DFT results

Crystal, Space group, Method, Result
Rh₇Ba₃P₂, "R3̄m, #166", r2SCAN, ⟨q_Bader⟩(Ba) 1.16 e; ⟨q_Bader⟩(Rh) -0.50 e; ⟨q_Bader⟩(P) 0.01 e
PdCa₃Sr, "Pm, #6", r2SCAN, ⟨q_Bader⟩(Sr) 1.01 e; ⟨q_Bader⟩(Ca) 0.63 e; ⟨q_Bader⟩(Pd) -2.65 e
Ga₃Au₂Ag₃, "Cmcm, #63", r2SCAN, ⟨q_Bader⟩(Ag) 0.04 e; ⟨q_Bader⟩(Au) -0.65 e; ⟨q_Bader⟩(Ga) 0.39 e
In₂MgCa₃, "P4/mmm, #123", r2SCAN, ⟨q_Bader⟩(Ca) 1.28 e; ⟨q_Bader⟩(Mg) -0.88 e; ⟨q_Bader⟩(In) -1.48 e
Al₂GaInCl₈, "P3̄m1, #164", r²SCAN+rVV10, ⟨q_Bader⟩(In) 0.85 e; ⟨q_Bader⟩(Ga) 0.83 e; ⟨q_Bader⟩(Al) 2.46 e; ⟨q_Bader⟩(Cl) -0.82 e
AlNi₄La, "P6̄m2, #187", r2SCAN, ⟨q_Bader⟩(La) 1.39 e; ⟨q_Bader⟩(Ni) -0.71 e; ⟨q_Bader⟩(Al) 1.45 e
Sn₃YLa₄, "I4/mcm, #140", r2SCAN, ⟨q_Bader⟩(La) 1.16 e; ⟨q_Bader⟩(Y) 1.09 e; ⟨q_Bader⟩(Sn) -1.91 e
YScNi2Bi2, Pm, r2SCAN, ⟨q_Bader⟩(Y) 1.60 e; ⟨q_Bader⟩(Sc) 1.53 e; ⟨q_Bader⟩(Ni) -0.84 e; ⟨q_Bader⟩(Bi) -0.73 e
Cu₃La₂, "Cmcm, #63", r2SCAN, ⟨q_Bader⟩(La) 1.24 e; ⟨q_Bader⟩(Cu) -0.83 e
C₁₆H₂₈Cu₄I₄N₄O₂S₂, "P1̄, #2", r²SCAN+rVV10, ⟨q_Bader⟩(N) -1.33 e; ⟨q_Bader⟩(H) 0.07 e; ⟨q_Bader⟩(Cu) 0.46 e; ⟨q_Bader⟩(C) 0.37 e; ⟨q_Bader⟩(O) -1.25 e; ⟨q_Bader⟩(S) -0.04 e
InSnBF₆, "C2, #5", r²SCAN+rVV10, ⟨q_Bader⟩(In) 0.91 e; ⟨q_Bader⟩(Sn) 1.60 e; ⟨q_Bader⟩(B) 2.52 e; ⟨q_Bader⟩(F) -0.84 e
Be₁₃Zr, "Fm3̄c, #226", r2SCAN, ⟨q_Bader⟩(Zr) 1.53 e; ⟨q_Bader⟩(Be) -0.12 e
C2H6NO4RbS2, P21/c, r²SCAN+rVV10, ⟨q_Bader⟩(Rb) 0.91 e; ⟨q_Bader⟩(C) -0.22 e; ⟨q_Bader⟩(O) -1.41 e; ⟨q_Bader⟩(N) -1.79 e; ⟨q_Bader⟩(H) 0.10 e; ⟨q_Bader⟩(S) 3.17 e
NpPt6B2, P6/mmm, r2SCAN, ⟨q_Bader⟩(Np) 1.78 e; ⟨q_Bader⟩(Pt) -0.46 e; ⟨q_Bader⟩(B) 0.50 e
Rh₃Mg₂Ge₂, "R3m, #160", r2SCAN, ⟨q_Bader⟩(Mg) 1.61 e; ⟨q_Bader⟩(Rh) -1.04 e; ⟨q_Bader⟩(Ge) -0.05 e
CeSe4Br6, P-1, r²SCAN+rVV10, ⟨q_Bader⟩(Ce) 2.04 e; ⟨q_Bader⟩(Se) 0.27 e; ⟨q_Bader⟩(Br) -0.52 e
InPt₂SrSb, "P2₁/m, #11", r2SCAN, ⟨q_Bader⟩(Sr) 1.45 e; ⟨q_Bader⟩(Pt) -1.15 e; ⟨q_Bader⟩(In) 0.47 e; ⟨q_Bader⟩(Sb) 0.38 e
Ca₁₀O₂₆P₆, "P3̄, #147", r2SCAN, ⟨q_Bader⟩(Ca) 1.65 e; ⟨q_Bader⟩(P) 3.87 e; ⟨q_Bader⟩(O) -1.53 e
VCrSi4, P2, r2SCAN, ⟨q_Bader⟩(V) 0.86 e; ⟨q_Bader⟩(Cr) 0.48 e; ⟨q_Bader⟩(Si) -0.34 e
TaSr₃P₄, "Pnma, #62", r²SCAN+rVV10, ⟨q_Bader⟩(Sr) 1.43 e; ⟨q_Bader⟩(Ta) 1.40 e; ⟨q_Bader⟩(P) -1.43 e
sulvanite-type TaCu₃S₄, "P4̄3m, #215", r2SCAN, ⟨q_Bader⟩(Cu) 0.48 e; ⟨q_Bader⟩(Ta) 1.86 e; ⟨q_Bader⟩(S) -0.82 e
C2H30MgO18S2, R-3, r²SCAN+rVV10, ⟨q_Bader⟩(Mg) 1.78 e; ⟨q_Bader⟩(H) 0.53 e; ⟨q_Bader⟩(C) -0.18 e; ⟨q_Bader⟩(O) -1.33 e; ⟨q_Bader⟩(S) 3.35 e
Na5PuS5, C2/m, r2SCAN, ⟨q_Bader⟩(Na) 0.86 e; ⟨q_Bader⟩(Pu) 1.99 e; ⟨q_Bader⟩(S) -1.25 e
Y3RuGa3Si2, P-62m, r2SCAN, ⟨q_Bader⟩(Y) 1.61 e; ⟨q_Bader⟩(Ru) -1.28 e; ⟨q_Bader⟩(Ga) -0.14 e; ⟨q_Bader⟩(Si) -1.56 e
Sn₅Ca₉, "R3̄, #148", r2SCAN, ⟨q_Bader⟩(Ca) 1.33 e; ⟨q_Bader⟩(Sn) -2.39 e
Co4SbAs3, Pm, r2SCAN, ⟨q_Bader⟩(Co) 0.10 e; ⟨q_Bader⟩(Sb) 0.30 e; ⟨q_Bader⟩(As) -0.23 e
Pr₈B₇Cl₇, "P1̄, #2", r2SCAN, ⟨q_Bader⟩(Pr) 1.52 e; ⟨q_Bader⟩(B) -0.90 e; ⟨q_Bader⟩(Cl) -0.84 e
Mg₄Sc₃Y, "P4/mmm, #123", r2SCAN, ⟨q_Bader⟩(Y) 0.96 e; ⟨q_Bader⟩(Sc) 0.89 e; ⟨q_Bader⟩(Mg) -0.91 e
VSe2O6, P4cc, r²SCAN+U, ⟨q_Bader⟩(V) 2.19 e; ⟨q_Bader⟩(Se) 2.12 e; ⟨q_Bader⟩(O) -1.07 e
SnPtNd, "Pnma, #62", r2SCAN, ⟨q_Bader⟩(Nd) 1.59 e; ⟨q_Bader⟩(Pt) -1.62 e; ⟨q_Bader⟩(Sn) 0.03 e
La8PdSn2, C2/m, r2SCAN, ⟨q_Bader⟩(La) 0.73 e; ⟨q_Bader⟩(Pd) -2.07 e; ⟨q_Bader⟩(Sn) -1.90 e
Hf₂RbBr₉, "P2/c, #13", r²SCAN+rVV10, ⟨q_Bader⟩(Rb) 0.89 e; ⟨q_Bader⟩(Hf) 2.29 e; ⟨q_Bader⟩(Br) -0.61 e